[a collision-limit estimate on CCSD(T)//PBE0-D3(BJ)] the gas-phase reaction TaF5(AsH3) → TaF5 + AsH3 (remark: not checked against measurements): log10(k∞,max/s⁻¹) at 200 °C = 12.2, log10(k∞,max/s⁻¹) at 300 °C = 13.0
[harmonic transition-state theory on optB88-vdW//rev-vdW-DF2] decomposition of surface-bound CH3CH2I to surface-bound CH3CHI and H on Mo(110) with 1.8 coadsorbed CH2CHCHCH2 per nm², 1.12 nm² cell (remark: the same calculation in rev-vdW-DF2 missed its lab check on clean surfaces' barriers; the layer has a lower arrangement that the search missed; only an estimate, as no saddle converged; may be too fast, as any rise to the separated fragments isn't counted; a reactant or product has no intact minimum; further bonds break past the saddle): log10 k_fwd (s⁻¹) at 200 °C = 12.1, log10 k_fwd (s⁻¹) at 300 °C = 12.2, log10 k_fwd (s⁻¹) at 400 °C = 12.3